First-principles data

| Crystal | Space group | Case | Theory | Computed minimum direct band gap [eV] |
|---|---|---|---|---|
| tetragonal lead titanate | - | biaxial ε$_{∥}$ = +1%, (001) plane | B3LYP | 3.590 |
| PbAl2ZrO6 | R32 | on the lattice of BaAl2ZrO6 | GGA-PBEsol | 2.874 |
| Cd$_{2}$In$_{3}$GaO$_{8}$ | R$\bar{3}$m | biaxial ε$_{∥}$ = -1.6%, (0001) plane | GGA-PBE | 1.073 |
| MgCd$_{2}$SnO$_{4}$ | Amm2 | uniaxially strained by +2% along [010] | HSE06@PBE | 1.253 |